Computed values

La2ScRh4Ge3 (space group C222), Zn substituting for Ge (5-fold site), 1 in 9
functional: r²SCAN+SOC
density of states within about 0.4 eV of the Fermi energy: 0.580 states/eV per atom

L10 VIr (space group P4/mmm)
functional: r²SCAN+SOC
density of states within about 0.4 eV of the Fermi energy: 1.043 states/eV per atom

Pt3Ni4Ge4 (space group P3m1, No. 156)
functional: BEEF-vdW
density of states within about 0.4 eV of the Fermi energy: 0.465 states/eV per atom

Sc6PtBi2 (space group P31m, No. 157)
functional: optB88-vdW
density of states within about 0.4 eV of the Fermi energy: 1.244 states/eV per atom

ordered Y2OsNiSi0.5Ge3.5 (space group Cm, No. 8)
functional: r²SCAN
density of states within about 0.4 eV of the Fermi energy: 0.458 states/eV per atom
ΔE_mix vs. Amm2 Y2OsNiGe4 and Amm2 Y2OsNiSi4: -10.79 meV atom⁻¹

HfMo2Ti2S5Se5 (space group Cm, No. 8)
functional: rVV10
density of states within about 0.4 eV of the Fermi energy: 0.566 states/eV per atom
spin polarisation in the vicinity of the Fermi level: 7.22 %
max. atomic spin moment m_s: 0.564 Bohr magnetons

Sr2MgAg3Al4 (space group P-4m2, No. 115), Ag_i^{0}, 30-atom cell
functional: r²SCAN
density of states within about 0.4 eV of the Fermi energy: 0.464 states/eV per atom

NbO (space group Pm-3m, No. 221), Co_Nb, 1 in 12
functional: PBEsol+SOC
density of states within about 0.4 eV of the Fermi energy: 0.424 states/eV per atom
net spin magnetisation per cell: 1.549 Bohr magnetons
max. atomic spin moment m_s: 1.511 Bohr magnetons
largest absolute orbital contribution to an atom's magnetic moment: 0.160 Bohr magnetons

V6WGe (space group Pm-3, No. 200)
functional: r²SCAN
density of states within about 0.4 eV of the Fermi energy: 0.857 states/eV per atom

Au4In3Sn2Sb (space group P3m1, No. 156), V_Au^{0} (next to 1 Au, 4 In and 3 Sn), 30-atom cell
functional: r²SCAN-L
density of states within about 0.4 eV of the Fermi energy: 0.407 states/eV per atom

Ag5Al7 (space group Pm, No. 6)
functional: LDA
density of states within about 0.4 eV of the Fermi energy: 0.297 states/eV per atom

TiRu5Al4 (space group P4/mmm, No. 123), V_Ru^{0} (site 1 of 3), 40-atom cell
functional: SOGGA
remark: doubtful
density of states within about 0.4 eV of the Fermi energy: 0.643 states/eV per atom